First-principles data

| crystal | space group | method | result |
|---|---|---|---|
| Cu3Pd4Pt2 | C2/m, no. 12 | DFT-r2SCAN | field gradient Vzz (Pt) -4.20 ×10²¹ V/m²; field gradient's asymmetry (Pt) 0.65 |
| Pt5SiTl | P4/mmm, no. 123 | DFT-r2SCAN | field gradient Vzz (Si) 0.26 ×10²¹ V/m² |
| Ba2IrN | I-42d, no. 122 | r2SCAN+rVV10 | field gradient Vzz (Ir) -56.7 ×10²¹ V/m²; field gradient's asymmetry (Ir) 0.00 |
| AuGe3Y3 | C2/m, no. 12 | DFT-r2SCAN | field gradient Vzz (Au) 13.1 ×10²¹ V/m²; field gradient's asymmetry (Au) 0.11; quadrupole coupling size (Au) 173 MHz; highest NQR line (Au) 86.9 MHz |
| La6Ru2IrAu | R3 | DFT-r2SCAN | field gradient Vzz (Ir) -8.89 ×10²¹ V/m²; field gradient's asymmetry (Ir) 0.00; quadrupole coupling size (Ir) 175 MHz; highest NQR line (Ir) 87.7 MHz; field gradient Vzz (Au) -12.4 ×10²¹ V/m²; field gradient's asymmetry (Au) 0.00 |
| AuSi2Y | Cmcm, no. 63 | DFT-r2SCAN | field gradient Vzz (Au) -8.79 ×10²¹ V/m²; field gradient's asymmetry (Au) 0.67; quadrupole coupling size (Au) 116 MHz; highest NQR line (Au) 62.4 MHz |
| Ni2Se2Y7 | Imm2, no. 44 | DFT-r2SCAN | field gradient Vzz (Ni) 5.08 ×10²¹ V/m²; field gradient's asymmetry (Ni) 0.36; quadrupole coupling size (Ni) 19.9 MHz; highest NQR line (Ni) 10.2 MHz |
| Au2Mg2Zn | Immm, no. 71 | DFT-r2SCAN | field gradient Vzz (Au) 23.6 ×10²¹ V/m²; field gradient's asymmetry (Au) 0.76 |
| In2IrLa3Mg3 | P-62m, no. 189 | DFT-r2SCAN | field gradient Vzz (Ir) -52.2 ×10²¹ V/m²; field gradient's asymmetry (Ir) 0.00; quadrupole coupling size (Ir) 1029 MHz; highest NQR line (Ir) 515 MHz |
| Al2Br8HgSr | R-3, no. 148 | r2SCAN+rVV10 | field gradient Vzz (Hg) 1.03 ×10²¹ V/m²; field gradient's asymmetry (Hg) 0.00 |
| Mg3NbPt4 | P4/mmm, no. 123 | DFT-r2SCAN | field gradient Vzz (Nb) 0.44 ×10²¹ V/m²; quadrupole coupling size (Nb) 3.43 MHz; highest NQR line (Nb) 0.571 MHz |
| Ag3Pt | P4/mmm, no. 123 | DFT-r2SCAN | field gradient Vzz (Pt) 2.61 ×10²¹ V/m²; field gradient's asymmetry (Pt) 0.00 |